compound; space group; system; theory; theoretical band gap [eV]
Co5 Mo1 Pt1 Ti1; Pmm2; -; HSEsol; 0.0
α-MgH2; -; -; PBE0; 5.6
Al3 As8 Ga3 In2; P3m1; -; GGA-PBEsol; 0.3
CrMoPAs3; Cm; on the lattice of WMoPAs3; PBEsol+DMFT; 0.0
ordered In0.5Al0.5As; P3m1; (11-20) plane strained biaxially by -2%; DD-RSH-CAM; 1.4
ordered ScTe0.5S0.5; R3m; (10-10) plane strained biaxially by +2%; GGA-PBEsol; 0.0
Mo2 S7 Te1 W2; P3m1; -; HSE06+D3(BJ); 0.8
Ag1 Mn1 S4 Ti1; Imma; (001) plane strained biaxially by -1.5%; r²SCAN; 0.0